Calculated properties

formula, symmetry, method, result
Cs3UNp2S6, C2/m, r²SCAN+rVV10, average Bader charge of Cs 0.77 e; average Bader charge of U 1.95 e; average Bader charge of Np 1.87 e; average Bader charge of S -1.33 e
Ga9Pt2Er3, Immm, DFT-r2SCAN, average Bader charge of Er 1.58 e; average Bader charge of Pt -1.46 e; average Bader charge of Ga -0.20 e
Al6GaCu10, P-31m, DFT-r2SCAN, average Bader charge of Cu -0.85 e; average Bader charge of Ga -0.66 e; average Bader charge of Al 1.53 e
ZrPuF7, P21, r²SCAN+U, average Bader charge of Pu 2.42 e; average Bader charge of Zr 2.90 e; average Bader charge of F -0.76 e